Computed values

Formula & Case & Theory & Remark & Log10 of the uptake rate on Ru(0001) over that on fluorinated SiO2 (150 °C) & Log10 of the uptake rate on Ru(0001) over that on fluorinated SiO2 (250 °C) & Log10 of the uptake rate on Ru(0001) over that on fluorinated SiO2 (350 °C) \\
\hline
bare Ru(0001) versus amorphous SiO2 with 4.1 F per nm² & initial uptake of tricarbonyl(trimethylenemethane)ruthenium after the inhibitor (dimethylamino)trimethylsilane (100 Pa; a full layer wherever it stays), precursor at 10 Pa & transition-state theory on optB88-vdW//r²SCAN+rVV10 (no better than guessing on published processes) & r2SCAN+rVV10 missed its lab check on sticking probabilities; first steps on ideal surfaces, not a film's selectivity; one patch of a glass that a learned potential made; the slab has a lower form; this approach missed its lab check on selectivity; uptake on Ru(0001) is rough; uptake on fluorinated SiO2 is rough & 5.0 & 3.7 & 2.8 \\